Computed values

Task: estimate the Boltzmann equation in r2SCAN result for tetragonal MgBeSi2P4 [I-4].
Answer: coherence fraction κC/(κP + κC) at 300 K from r2SCAN BTE calculations 0.25 %, κph anisotropy ratio (max/min, 300 K, r2SCAN-BTE) 1.03, r2SCAN BTE phonon thermal conductivity κph in the direction of poorest heat conduction at 300 K 35.91 W m-1 K-1, average frequency-normalised phonon broadening at 300 K at the r2SCAN level 0.4 % and average lattice thermal conductivity at 300 K from the Boltzmann transport equation with r2SCAN 36.30 W m-1 K-1

Task: estimate the HSE06 result for Rb2Sn(OH)6 [R-3].
Answer: calculated band gap Eg 5.70 eV

Task: estimate the HSE06 result for orthorhombic Hg2TeO5 [Pna21].
Answer: calculated band gap Eg 1.86 eV

Task: estimate the r²SCAN result for Co2Ni3 [I4/mmm].
Answer: calculated band gap Eg 0.00 eV

Q: What does HSE06 give for triclinic LaBi7Ti6O24 [P1]?
A: The mean atomic volume is 12.9 Å³ per atom.

Q: What does r2SCAN+D4 give for triclinic IrAs2 [P-1]?
A: The transport spin polarisation Pt (negative for minority spin) is 0.00 %, the r.m.s. velocity on the Fermi surface is 4.74 10⁵ m/s, the lowest plasma frequency ωp along any direction is 1.93 eV, the maximum plasma energy ħω_p is 3.10 eV, the bulk resistivity times mean free path, ρ0λ is 40.5 10⁻¹⁶ Ω m² and the resistivity × electron MFP, best axis is 27.3 10⁻¹⁶ Ω m².

Q: What does PBEsol give for rhombohedral SbSiTe3 [R-3]?
A: The bulk modulus is 23 GPa.

Q: What does r²SCAN give for rhombohedral Y2Mn5Co12 [R-3m] (wavelength: 633, thickness: 10)?
A: The minimum plasma frequency over polarization directions is 2.82 eV, the second-largest principal plasma energy ħω_p as a fraction of the largest is 0.88, the 633 nm reflectivity is 59 %, the Q_LSP (−ε′/ε″) at 633 nm is 0.09, the CIELAB lightness is 81 and the colour coordinate a* is 1.

Q: What does r²SCAN give for the (102) surface of tetragonal La2CoO4 [I4/mmm]?
A: The γ_surf is 0.99 J m⁻².

Task: estimate the r²SCAN result for TiW7 [Im-3m].
Answer: ρ 17.51 g/cc, decomposition energy (negative if stable) 7 meV per atom, cohesive energy 7.62 eV per atom and total DOS at the Fermi energy 0.31 per eV per atom

Q: What does r²SCAN give for La2Ni4ZnSi3 [P4mm]?
A: The calculated band gap Eg is 0.00 eV.

Task: estimate the r2SCAN, for the best-conducting or the mean polarisation result for tetragonal Nb3B2 [P4/mbm] (remark: above a zero of ε1 at 1.53 eV that is too damped to count).
Answer: energy of the lowest-lying plasmon mode for the most conducting or the mean polarization 22.63 eV

In experiments on BaGa2SiSe6 (trigonal, R3), the band gap is 2.88 eV.
Q: What does DD-RSH-CAM with spin-orbit coupling give for triclinic BaGa2SiSe6 [P1]?
A: The calculated band gap Eg is 3.51 eV.

Task: estimate the r²SCAN result for Tb3PdGe3 [C2/m].
Answer: shear modulus 57 GPa and E 142 GPa

Task: estimate the r2SCAN+rVV10 result for cubic Mg3HgO4(1 0 0) [Pm-3m].
Answer: γ_surf 0.59 J m⁻²

Task: estimate the r2SCAN+U result for tetragonal Cu6TiO8 [I422].
Answer: shear modulus 40 GPa and E 111 GPa